First-principles data

Cd2CoHgTe4 (Pmm2, no. 25) by N12 (remark: doubtful: it includes the strain energy of another functional's geometry) -> heat of formation -0.12 eV/atom
WMn4Al (F-43m, no. 216) by r²SCAN (remark: doubtful) -> heat of formation 0.08 eV/atom
Bi2Sb2S3 (R-3m, no. 166) by r²SCAN+D3(BJ) -> heat of formation -0.32 eV/atom
MgSnHfO4 (Imma) by r²SCAN -> heat of formation -2.73 eV/atom
Y3Pd2Cd (P4/mmm, no. 123) by optB86b-vdW (remark: doubtful: it includes the strain energy of another functional's geometry) -> heat of formation -0.72 eV/atom
Pb2SeTe (P3m1) by HSE -> heat of formation -0.41 eV/atom
ordered CdSn0.5Ge0.5AsSb (P1, no. 1) by OFR2 (remark: doubtful: it includes the strain energy of another functional's geometry) -> heat of formation -0.06 eV/atom
TaVNi4 (Pmmn) by GGA-PBEsol -> heat of formation -0.28 eV/atom
Pt3PdFe4 (P4mm, no. 99) by HSE (remark: doubtful: it includes the strain energy of another functional's geometry) -> heat of formation -0.39 eV/atom
Mg2AsN3 (Cmce, no. 64) by PET-OMat-S (machine-learned potential) -> heat of formation -0.24 eV/atom
LaMg2Si2 (P-3m1, no. 164) by optB88-vdW -> heat of formation -0.38 eV/atom
ordered CaHf0.5Zr1.5Ir2 (C222, no. 21) by MACE-MPA-0 (machine-learned potential) -> heat of formation -0.71 eV/atom
ordered Cd0.2Hg0.6Mg0.2Te (R3m, no. 160) by vdW-DF2 -> heat of formation -0.27 eV/atom
In3AlP3Bi (Pm, no. 6) by r²SCAN -> heat of formation -0.26 eV/atom
V3WCo4Ge4 (Pm, no. 6) by LDA (remark: doubtful: it includes the strain energy of another functional's geometry) -> heat of formation -0.28 eV/atom
Al4N2AsSb (Pmm2, no. 25) by PET-OMAD-S (machine-learned potential) -> heat of formation -0.48 eV/atom
Pd2NiSi2 (P3m1, no. 156) by RPA@PBEsol (remark: doubtful: it includes the strain energy of another functional's geometry) -> heat of formation -0.07 eV/atom
V6NiP (P3, no. 143) by r²SCAN -> heat of formation -0.41 eV/atom
MgAl2GeO6 (P-3m1) by LDA (remark: doubtful: it includes the strain energy of another functional's geometry) -> heat of formation -2.76 eV/atom
Na2O (R-3m) by r²SCAN -> heat of formation -1.26 eV/atom; vs experiment: Na2O (anti-fluorite, Fm-3m): formation enthalpy -99.4 kcal/mol (298 K)
NbPt2Co (P4/mmm, no. 123) by GGA-PBEsol -> heat of formation -0.50 eV/atom
ZrPdCuIn (F-43m, no. 216) by GGA-PBEsol -> heat of formation -0.51 eV/atom
ordered In0.875Al0.125Sb (Pmm2, no. 25) by r²SCAN -> heat of formation 0.00 eV/atom
RbCuFeTe2 (I-4m2) by LDA (remark: not the ground state; doubtful: it includes the strain energy of another functional's geometry) -> heat of formation -0.20 eV/atom
Ba2NiZn3Si2 (P3m1, no. 156) by optB86b-vdW (remark: doubtful: it includes the strain energy of another functional's geometry) -> heat of formation -0.27 eV/atom
Ti3IrN (Pm-3m, no. 221) by r²SCAN -> heat of formation -1.25 eV/atom
Ti3Co3IrAl (C2221, no. 20) by HSE -> heat of formation -0.79 eV/atom
SnGeSc4S8 (R3m) by r²SCAN -> heat of formation -1.57 eV/atom
FeCo2Pd (P3m1) by LDA -> heat of formation 0.12 eV/atom
U2RhCd8 (P4/mmm, no. 123) by GGA-PBEsol -> heat of formation 0.22 eV/atom
C7H9NO2Se (P1, no. 1) by r²SCAN+D3(BJ) -> heat of formation -0.14 eV/atom
ordered Ga0.5Al0.5Sb0.625As0.375 (P3m1, no. 156) by r²SCAN+rVV10 (remark: doubtful: it includes the strain energy of another functional's geometry) -> heat of formation -0.28 eV/atom